Simulation summary

1. non-crystalline HfO2 with 6.7 surface OH groups per square nanometer, reaction Si(nPr)Cl3 → Si(nPr)Cl2* + Cl* (Si(nPr)Cl3 = trichloro(propyl)silane), 1.19 nm² cell, gas at 10 Pa: transition-state theory on optB88-vdW//r²SCAN+rVV10 (remark: r2SCAN+rVV10 missed its lab check on sticking probabilities; a lower path may exist; includes a rearrangement of the surface; one patch of a glass that a learned potential made; other bonds change too; with estimated vibrations) common logarithm of the forward reaction rate coefficient (per second, from the adsorbed state) at 250 °C 8.9
2. bare Ru(0001), reaction [C8H20NSi]* + Hf(NMe2)4 → NMe2* + [C8H20NSi]Hf(NMe2)3* (Hf(NMe2)4 = tetrakis(dimethylamido)hafnium) at a full inhibitor layer of butyl(dimethylamino)dimethylsilane (bound by SiMe2(nBu)(NMe2) → SiC8H20N* + ½ H2; 1.9 per nm²), less one molecule per cell,, 1.57 nm² cell, gas at 10 Pa: transition-state theory on optB88-vdW//r²SCAN+rVV10 (remark: not checked against measurements; from a constrained structure, not a true saddle; with estimated vibrations) common logarithm of the forward reaction rate coefficient (per second, from the adsorbed state) at 250 °C -9.0
3. clean C54-TiSi2(001), reaction Hf(NMe2)4 → Hf(NMe2)3* + NMe2* (Hf(NMe2)4 = tetrakis(dimethylamido)hafnium) at a full inhibitor layer of ethanol (bound by EtOH → C2H5O* + H*; 5.1 per nm²), 1.57 nm² cell, gas at 10 Pa: transition-state theory on optB88-vdW//r²SCAN+rVV10 (remark: not checked against measurements; from a constrained structure, not a true saddle; the inhibitors move aside, over an unknown barrier; the slab has a lower form; with estimated vibrations) common logarithm of the forward reaction rate coefficient (per second, from the adsorbed state) at 250 °C -18.1
4. hydrogen-passivated Si0.5Ge0.5(100)-(2×1) surface with a single H on every dimer atom, reaction Ge-H* + PH2(tBu) → Ge-PH2* + isobutane (PH2(tBu) = (tert-butyl)phosphine), 1.22 nm² cell, gas at 10 Pa: transition-state theory on optB88-vdW//r²SCAN+rVV10 (remark: r2SCAN+rVV10 missed its lab check on sticking probabilities; a lower path may exist; a structure isn't fully relaxed; one random arrangement of the alloy; with estimated vibrations) common logarithm of the forward reaction rate coefficient (per second, from the adsorbed state) at 250 °C -13.3
5. clean copper (111) surface, reaction [C4H10O3Si]* + Ru(tmm)(CO)3 → [C4H10O3Si]Ru(tmm)(CO)2* + CO (Ru(tmm)(CO)3 = tricarbonyl(trimethylenemethane)ruthenium) at a full inhibitor layer of butyltrihydroxysilane (bound by Si(nBu)(OH)3 → SiC4H11O3* + ½ H2; 5.4 per nm²), less one molecule per cell,, 1.48 nm² cell, gas at 10 Pa: transition-state theory on rev-vdW-DF2//r²SCAN+rVV10 (remark: not checked against measurements; a lower path may exist; from a constrained structure, not a true saddle; the reference layer relaxed to a lower form; with estimated vibrations) common logarithm of the forward reaction rate coefficient (per second, from the adsorbed state) at 250 °C -25.9
6. clean tungsten (110) surface, reaction MoCl5 → MoCl4* + Cl* at a full inhibitor layer of C6H6 (bound by C6H6 → C6H5* + ½ H2; 2.7 per nm²), 1.48 nm² cell, gas at 10 Pa: transition-state theory on rev-vdW-DF2//r²SCAN+rVV10 (remark: not checked against measurements; each molecule is taken to wait as the bound ion; from a constrained structure, not a true saddle; the adsorbed precursor is ionized, so this holds only at about one per cell; the inhibitors move aside, over an unknown barrier; the rate leaves out the wait in a deeper state, so may be far too fast; the top may be a constrained point on the way into the layer; the top may be too high; with estimated vibrations) common logarithm of the forward reaction rate coefficient (per second, from the adsorbed state) at 400 °C 2.0, log10 of the site-normalized forward reaction rate in s⁻¹ at 400 °C, treating the reaction as irreversible -1.0
7. non-crystalline SiO2 with 4.1 surface OH groups per square nanometer, reaction [C8H17O3P]H* + MoCl5 → [C8H17O3P]MoCl4* + HCl at a full inhibitor layer of octylphosphonic acid (bound by OctPO3H2 + OH* → PC8H18O3* + H2O; 4.1 per nm²), less one molecule per cell,, 1.45 nm² cell, gas at 10 Pa: transition-state theory on optB88-vdW//r²SCAN+rVV10 (remark: not checked against measurements; from a constrained structure, not a true saddle; one patch of a glass that a learned potential made; the products lie above the transition state; the reference layer relaxed to a lower form; the slab has a lower form; with estimated vibrations) common logarithm of the forward reaction rate coefficient (per second, from the adsorbed state) at 400 °C 2.3
8. non-crystalline Al2O3 with 7.2 surface OH groups per square nanometer, reaction O-H* + MoO2(acac)2 → O-MoO2(acac)* + Hacac (MoO2(acac)2 = bis(acetylacetonato)dioxomolybdenum) at a full inhibitor layer of aniline (bound by aniline + OH* → C6H6N* + H2O; 4.5 per nm²), 1.11 nm² cell, gas at 10 Pa: transition-state theory on rev-vdW-DF2//r²SCAN+rVV10 (remark: not checked against measurements; a surface atom is drawn up, over an unknown barrier; crowded by its periodic images; from a constrained structure, not a true saddle; one patch of a glass that a learned potential made; the slab has a lower form; with estimated vibrations) common logarithm of the forward reaction rate coefficient (per second, from the adsorbed state) at 250 °C -42.4
9. OH-terminated wz-CoO(0001), 5.7 bridge-bonded OH per nm², a model for cobalt's native oxide, reaction O-H* + HfCl4 → O-HfCl3* + HCl at a full inhibitor layer of butanethiol (bound by BuSH + OH* → C4H9S* + H2O; 5.7 per nm²), less one molecule per cell,, 1.40 nm² cell, gas at 10 Pa: transition-state theory on optB88-vdW//r²SCAN+rVV10 (remark: not checked against measurements; from a constrained structure, not a true saddle; the top may be a constrained point on the way into the layer; this method nearly closes the oxide's gap; with estimated vibrations) common logarithm of the forward reaction rate coefficient (per second, from the adsorbed state) at 250 °C 3.0
10. bare TiN(100) slab, reaction [C7H8N]* + Ru(EtCp)2 → EtCp* + [C7H8N]Ru(EtCp) (Ru(EtCp)2 = bis(ethylcyclopentadienyl)ruthenium) at a full inhibitor layer of p-toluidine (bound by toluidine → C7H8N* + ½ H2; 5.6 per nm²), 1.78 nm² cell, gas at 10 Pa: transition-state theory on rev-vdW-DF2//r²SCAN+rVV10 (remark: not checked against measurements; a surface atom is drawn up, over an unknown barrier; an inhibitor lifts off the surface, over an unknown barrier; from a constrained structure, not a true saddle; its electronic state is in doubt; with estimated vibrations) common logarithm of the forward reaction rate coefficient (per second, from the adsorbed state) at 250 °C -69.1
11. amorphous MoO3 with 4.1 OH/nm² (model of the native oxide on Mo), reaction [C5H4N]H* + MoO2Cl2 → [C5H4N]MoO2Cl* + HCl at a full inhibitor layer of pyridine (bound by pyridine → C5H4N* + H*; 2.0 per nm²), 1.46 nm² cell, gas at 10 Pa: transition-state theory on optB88-vdW//r²SCAN+rVV10 (remark: not checked against measurements; a structure isn't fully relaxed; from a constrained structure, not a true saddle; its electronic state is in doubt; one patch of a glass that a learned potential made; with estimated vibrations) common logarithm of the forward reaction rate coefficient (per second, from the adsorbed state) at 400 °C 3.3
12. bare Mo(110), reaction MoCl5 → MoCl4* + Cl* at a full inhibitor layer of octylphosphonic acid (bound by OctPO3H2 → PC8H18O3* + ½ H2; 5.9 per nm²), 1.54 nm² cell, gas at 10 Pa: transition-state theory on rev-vdW-DF2//r²SCAN+rVV10 (remark: not checked against measurements; from a constrained structure, not a true saddle; the adsorbed precursor is ionized, so this holds only at about one per cell; with estimated vibrations) common logarithm of the forward reaction rate coefficient (per second, from the adsorbed state) at 400 °C -51.0
13. amorphous Ta2O5 surface of 4.7 OH/nm² carrying the O-MoO2Br* product of the MoO2Br2 step O-H* + MoO2Br2 → O-MoO2Br* + HBr, reaction MoO2Br* + H2 → MoHOBr(OH)*, 1.27 nm² cell, gas at 10 Pa: transition-state theory on optB88-vdW//r²SCAN+rVV10 (remark: not checked against measurements; one patch of a glass that a learned potential made; the precursor's own reaction is doubtful; the reference surface relaxed to a lower form; the slab has a lower form; with estimated vibrations) common logarithm of the forward reaction rate coefficient (per second, from the adsorbed state) at 250 °C -6.0
14. amorphous Si3N4 film surface with NH2 and NH site densities of 4.3 and 4.3 nm⁻², respectively, reaction N-[C6H12BO2]* + Ru(EtCp)2 → N-Ru(EtCp)* + [C6H12BO2]EtCp (Ru(EtCp)2 = bis(ethylcyclopentadienyl)ruthenium) at a full inhibitor layer of pinacolborane (bound by HBpin + H* → BC6H12O2* + H2; 1.7 per nm²), 1.16 nm² cell, gas at 10 Pa: transition-state theory on optB88-vdW//r²SCAN+rVV10 (remark: not checked against measurements; from a constrained structure, not a true saddle; its edge-sharing tetrahedra may be unusually reactive; one patch of a glass that a learned potential made; the slab has a lower form; with estimated vibrations) common logarithm of the forward reaction rate coefficient (per second, from the adsorbed state) at 250 °C -45.0